DFT results

With r²SCAN, we obtain for Al2Tl2TeSe3 in P3m1 a formation energy of -0.68 eV/atom. With SCAN, we obtain for TaCuGaAl in Pmmm a density of states within about 0.2 eV of the Fermi level of 0.232 states/eV per atom and a mean Fermi velocity of 7.026 10⁵ m/s. Calculations on CaLaCu in Cmcm with r²SCAN yield a formation energy of -0.09 eV/atom. Calculations on Hf<sub>2</sub>Mn<sub>3</sub>Ga in R-3m with mBEEF yield a density of states within about 0.2 eV of the Fermi level of 0.816 states/eV per atom.